Compound & System & Functional & Remark & Result \\
\hline
amorphous 2:1:2 indium-gallium-zinc oxide & Zn atom (bonded to 4 O at 1.88 to 2.01 Å), melt-quench model no. 6, without defects & LAK on r²SCAN geometries & such values missed their lab check; a learned potential made the glass & ⁶⁷Zn quadrupole coupling constant (C_Q) -18.1 MHz \\
amorphous Ga-Zn oxide (Ga:Zn = 1:5) & Zn atom (bonded to 4 O; 3.97 Å from the defect) at an O vacancy holding one H (charge -1; as H on metal; the missing O was bonded to 2 Ga and 1 Zn; nearest metals Ga at 1.4 Å, Ga at 1.6 Å, Zn at 1.7 Å, Zn at 3.2 Å and Zn at 3.3 Å) & HSE06 on r²SCAN geometries & such values missed their lab check; a learned potential made the glass; it may ionize in a larger cell; metals trap two of the electrons, and in HSE06 such forms are almost never as stable as charge +1 & ⁶⁷Zn quadrupole coupling constant (C_Q) 20.6 MHz \\
amorphous oxide of In and Zn in the atomic ratio 1:5 & Zn atom (bonded to 5 O; to 4 O without the defect; 3.94 Å from the defect) at interstitial H (charge -1; as a hydroxyl; nearest metals Zn at 2.3 Å, Zn at 2.3 Å, Zn at 2.6 Å, In at 2.6 Å and In at 2.6 Å) & r2SCAN & such values missed their lab check; a learned potential made the glass; metals trap two of the electrons, and in HSE06 such forms are almost never as stable as charge +1 & ⁶⁷Zn quadrupole coupling constant (C_Q) 24.4 MHz; η (EFG) 0.61 \\
amorphous oxide of Ga and Zn in the atomic ratio 1:2 & Zn atom (bonded to 4 O; 3.53 Å from the defect) at an O vacancy holding one H (charge -1; as H on metal; the missing O was bonded to 4 Zn; nearest metals Zn at 1.8 Å, Zn at 1.8 Å, Zn at 2.0 Å, Zn at 2.2 Å and Ga at 3.1 Å) & LAK on r²SCAN geometries & such values missed their lab check; a learned potential made the glass; it may ionize in a larger cell; metals trap two of the electrons, and in HSE06 such forms are almost never as stable as charge +1 & ⁶⁷Zn quadrupole coupling constant (C_Q) -19.9 MHz \\
amorphous oxide of Ga and Zn in the atomic ratio 2:1 & Zn atom (bonded to 4 O at 1.88 to 2.14 Å), melt-quench model no. 6, without defects & r²SCAN with semicore states & such values missed their lab check; a learned potential made the glass; the sign means little, as η is near 1 & ⁶⁷Zn quadrupole coupling constant (C_Q) -27.8 MHz \\
amorphous 1:2:1 indium-gallium-zinc oxide & Zn atom (with a share of the trapped electrons; neighbours O at 1.93, 2.00 and 2.05 Å; nearest metal Zn at 2.53 Å; 3.89 Å from the defect) at interstitial H (charge -1; as a hydroxyl; nearest metals Ga at 2.5 Å, In at 2.7 Å, In at 3.0 Å, Ga at 3.1 Å and Zn at 3.1 Å) & r2SCAN & such values missed their lab check; a learned potential made the glass; it may ionize in a larger cell; metals trap two of the electrons, and in HSE06 such forms are almost never as stable as charge +1 & ⁶⁷Zn quadrupole coupling constant (C_Q) -13.5 MHz; η (EFG) 0.86 \\
amorphous In-Ga-Zn oxide (In:Ga:Zn = 1:3:6) & Zn atom (bonded to 4 O at 1.94 to 1.95 Å), defect-free, quenched sample 6 & r²SCAN with semicore states & such values missed their lab check; a learned potential made the glass & ⁶⁷Zn quadrupole coupling constant (C_Q) 15.9 MHz \\
InGaZnO4 with an amorphous structure & Zn atom (bonded to 4 O; 2.92 Å from the defect) at an O vacancy with one H 2.1 Å away (charge -1; as H on metal; the missing O was bonded to 1 Ga and 2 Zn; the metals nearest to the vacant site are Zn at 1.4 Å, Ga at 1.6 Å, Zn at 2.8 Å, Zn at 3.4 Å and Zn at 3.6 Å) & LAK on r²SCAN geometries & such values missed their lab check; a learned potential made the glass; metals trap two of the electrons, and in HSE06 such forms are almost never as stable as charge +1; the sign means little, as η is near 1 & ⁶⁷Zn quadrupole coupling constant (C_Q) 24.7 MHz \\
amorphous Ga-Zn oxide (Ga:Zn = 1:1) & Zn atom (bonded to 4 O; 3.65 Å from the defect) (the higher in coupling of 2 such) at interstitial H (charge +1; as a hydroxyl; nearest metals Ga at 2.4 Å, Zn at 2.4 Å, Ga at 3.0 Å, Zn at 3.1 Å and Zn at 3.5 Å) & LAK on r²SCAN geometries & such values missed their lab check; a learned potential made the glass & ⁶⁷Zn quadrupole coupling constant (C_Q) 16.3 MHz \\
amorphous oxide of In and Zn in the atomic ratio 1:2 & Zn atom (bonded to 4 O; 3.38 Å from the defect) at an O vacancy holding one H (charge -1; as H on metal; the missing O was bonded to 5 Zn; nearest metals Zn at 1.8 Å, Zn at 1.9 Å, Zn at 2.1 Å, Zn at 2.2 Å and Zn at 2.3 Å) & r2SCAN & such values missed their lab check; a learned potential made the glass; it may ionize in a larger cell; metals trap two of the electrons, and in HSE06 such forms are almost never as stable as charge +1; the sign means little, as η is near 1 & ⁶⁷Zn quadrupole coupling constant (C_Q) -12.7 MHz; η (EFG) 0.92 \\
amorphous 4:2:3 indium-gallium-zinc oxide & Zn atom (bonded to 4 O; 3.87 Å from the defect) at an O vacancy holding one H (charge -1; as H on metal; the missing O was bonded to 2 In and 2 Zn; nearest metals In at 1.7 Å, In at 2.1 Å, Zn at 2.3 Å, Zn at 2.3 Å and In at 3.2 Å) & HSE06 on r²SCAN geometries & such values missed their lab check; a learned potential made the glass; metals trap two of the electrons, and in HSE06 such forms are almost never as stable as charge +1 & ⁶⁷Zn quadrupole coupling constant (C_Q) 23.5 MHz \\
amorphous oxide of In and Zn in the atomic ratio 1:1 & Zn atom (bonded to 4 O and 1 H; to 4 O without the defect; 1.83 Å from the defect) at interstitial H (charge -1; as H on metal; nearest metals Zn at 1.7 Å, Zn at 1.8 Å, Zn at 2.8 Å, Zn at 3.1 Å and In at 3.5 Å) & r2SCAN & such values missed their lab check; a learned potential made the glass; usually not the lowest form at this charge & ⁶⁷Zn quadrupole coupling constant (C_Q) -5.4 MHz; η (EFG) 0.40 \\
amorphous 1:4:1 indium-gallium-zinc oxide & Zn atom (bonded to 4 O; 3.82 Å from the defect) at an O vacancy holding one H (charge +1; as H on metal; the missing O was bonded to 3 Ga and 1 Zn; nearest metals Ga at 1.8 Å, Ga at 2.0 Å, Ga at 2.4 Å, Zn at 2.6 Å and Ga at 3.6 Å) & LAK on r²SCAN geometries & such values missed their lab check; a learned potential made the glass & ⁶⁷Zn quadrupole coupling constant (C_Q) -29.8 MHz \\
amorphous 4:1:1 indium-gallium-zinc oxide & Zn atom (bonded to 4 O; 3.07 Å from the defect) at interstitial H (charge +1; as a hydroxyl; nearest metals Ga at 2.7 Å, Ga at 2.7 Å, In at 2.8 Å, In at 2.8 Å and In at 3.0 Å) & r2SCAN & such values missed their lab check; a learned potential made the glass & ⁶⁷Zn quadrupole coupling constant (C_Q) 24.0 MHz; η (EFG) 0.76 \\
amorphous oxide of In and Zn in the atomic ratio 1:3 & Zn atom (bonded to 3 O and 1 H; to 5 O without the defect; 1.70 Å from the defect) at an O vacancy with one H 2.5 Å away (charge -1; as H on metal; the missing O was bonded to 1 In and 3 Zn; the metals nearest to the vacant site are Zn at 1.5 Å, Zn at 1.7 Å, In at 2.1 Å, Zn at 2.1 Å and Zn at 3.1 Å) & LAK on r²SCAN geometries & such values missed their lab check; a learned potential made the glass; it may ionize in a larger cell; metals trap two of the electrons, and in HSE06 such forms are almost never as stable as charge +1 & ⁶⁷Zn quadrupole coupling constant (C_Q) -19.5 MHz \\
amorphous 1:1:2 indium-gallium-zinc oxide & Zn atom (with a share of the trapped electrons; neighbours O at 1.97 and 2.09 Å; nearest metal Ga at 2.42 Å; 1.5 Å from the defect) at an O vacancy with one H 3.4 Å away (charge -1; as H on metal; the missing O was bonded to 1 Ga and 3 Zn; the metals nearest to the vacant site are Zn at 1.5 Å, Ga at 1.6 Å, Zn at 2.8 Å, Zn at 3.3 Å and Zn at 3.4 Å) & r2SCAN & such values missed their lab check; a learned potential made the glass; metals trap two of the electrons, and in HSE06 such forms are almost never as stable as charge +1 & ⁶⁷Zn quadrupole coupling constant (C_Q) 42.7 MHz; η (EFG) 0.51 \\
amorphous In-Ga-Zn oxide (In:Ga:Zn = 5:1:3) & Zn atom (bonded to 4 O; 3.25 Å from the defect) at an O vacancy (charge +2; the missing O was bonded to 2 In and 1 Ga; nearest metals In at 1.4 Å, In at 2.5 Å, Zn at 2.9 Å, Ga at 3.0 Å and Zn at 3.3 Å) & r2SCAN & such values missed their lab check; a learned potential made the glass; includes a lasting rearrangement of the glass & ⁶⁷Zn quadrupole coupling constant (C_Q) 20.7 MHz; η (EFG) 0.55 \\
amorphous 2:1:3 indium-gallium-zinc oxide & Zn atom (bonded to 4 O; 3.18 Å from the defect) at an O vacancy (charge 0; the missing O was bonded to 2 In, 1 Ga and 1 Zn; nearest metals In at 2.3 Å, In at 2.4 Å, Zn at 2.5 Å, Ga at 3.0 Å and Zn at 3.2 Å) & r2SCAN & such values missed their lab check; a learned potential made the glass & ⁶⁷Zn quadrupole coupling constant (C_Q) -16.7 MHz; η (EFG) 0.60 \\
amorphous 5:1:6 indium-gallium-zinc oxide & Zn atom (bonded to 4 O; 3.74 Å from the defect) (the higher in coupling of 2 such) at interstitial H (charge -1; as a hydroxyl; nearest metals Zn at 2.5 Å, Zn at 2.6 Å, Ga at 2.7 Å, In at 2.7 Å and In at 2.8 Å) & LAK on r²SCAN geometries & such values missed their lab check; a learned potential made the glass; it may ionize in a larger cell; metals trap two of the electrons, and in HSE06 such forms are almost never as stable as charge +1; includes a lasting rearrangement of the glass & ⁶⁷Zn quadrupole coupling constant (C_Q) 28.5 MHz \\
amorphous oxide of In and Zn in the atomic ratio 2:1 & Zn atom (bonded to 4 O; 2.47 Å from the defect) at interstitial H (charge -1; as a hydroxyl; nearest metals Zn at 2.5 Å, Zn at 2.6 Å, Zn at 2.6 Å, In at 2.7 Å and In at 2.8 Å) & r2SCAN & such values missed their lab check; a learned potential made the glass; it may ionize in a larger cell; metals trap two of the electrons, and in HSE06 such forms are almost never as stable as charge +1 & ⁶⁷Zn quadrupole coupling constant (C_Q) 38.0 MHz; η (EFG) 0.83 \\
amorphous 2:3:1 indium-gallium-zinc oxide & Zn atom (bonded to 4 O; 3.91 Å from the defect) at an O vacancy (charge +2; the missing O was bonded to 2 Ga and 1 Zn; nearest metals Ga at 1.7 Å, Ga at 2.3 Å, Zn at 2.5 Å, Ga at 3.4 Å and Zn at 3.7 Å) & HSE06 on r²SCAN geometries & such values missed their lab check; a learned potential made the glass; includes a lasting rearrangement of the glass & ⁶⁷Zn quadrupole coupling constant (C_Q) 26.9 MHz \\
amorphous 3:1:1 indium-gallium-zinc oxide & Zn atom (bonded to 4 O at 1.91 to 2.01 Å), melt-quench model no. 6, without defects & LAK on r²SCAN geometries & such values missed their lab check; a learned potential made the glass & ⁶⁷Zn quadrupole coupling constant (C_Q) 17.0 MHz \\
amorphous In-Ga-Zn oxide (In:Ga:Zn = 2:1:1) & Zn atom (bonded to 4 O; 3.65 Å from the defect) at an O vacancy (charge 0; the missing O was bonded to 2 In, 1 Ga and 1 Zn; nearest metals Ga at 2.2 Å, Zn at 2.2 Å, In at 2.3 Å, In at 2.6 Å and In at 3.0 Å) & LAK on r²SCAN geometries & such values missed their lab check; a learned potential made the glass; includes a lasting rearrangement of the glass & ⁶⁷Zn quadrupole coupling constant (C_Q) 26.7 MHz \\